DFT results

crystal	symmetry	system	functional	remark	result
diffusion of the pair of substitutional C and a vacancy on Si sites along the (131) twin boundary in C54 TiSi2	-	a shortest, c longest	RPBE	not checked against measurements	migration barrier along [101̄] 1.32 eV; migration energy barrier for the in-plane direction perpendicular to [101̄] 1.77 eV; lowest activation energy for migration along the boundary minus that in the bulk 0.21 eV; migration barrier in the easiest direction minus the bulk's, plus the segregation energy -1.37 eV
Hf	P6₃/mmc, no. 194	vacancy-mediated migration of manganese, occupying the Hf lattice site, associated with a missing Hf atom	RPBE on r²SCAN geometries	not checked against measurements	in-plane migration barrier, (001) plane 0.84 eV; upper bound on the 3D migration barrier 0.95 eV; energy of the highest solute–vacancy exchange transition state above the lowest-energy solute–vacancy pair 0.84 eV; solute–vacancy binding energy (positive = attractive) -0.02 eV
diffusion of the interstitial B along the Σ7 (321)[-111] symmetric tilt grain boundary in CsCl-type NiAl	-	-	RPBE	not checked against measurements	migration barrier along [1̄11] 0.96 eV; migration barrier along [14̄5] 2.10 eV; lowest activation energy for migration along the boundary minus that in the bulk 0.78 eV; migration barrier in the easiest direction minus the bulk's, plus the segregation energy -1.62 eV
Nb₄N₃	I4/mmm, no. 139	vacancy-mediated migration of cadmium, occupying the Nb lattice site, associated with a missing Nb atom	r2SCAN meta-GGA	not checked against measurements; activation energies built on it missed their lab check	in-plane migration barrier, (001) plane 3.79 eV; upper bound on the 3D migration barrier 4.43 eV; energy of the highest solute–vacancy exchange transition state above the lowest-energy solute–vacancy pair 2.31 eV